DFT results

RPBE on rescaled PBEsol geometries gives the (1 3 2) surface of Ni (Fm-3m) (miscut from (111), without reconstruction) (remark: not checked against measurements) a work function Φ of 4.39 eV. As measured, Ni (Fm-3m) has a work function of 5.15 eV (clean metal electrode).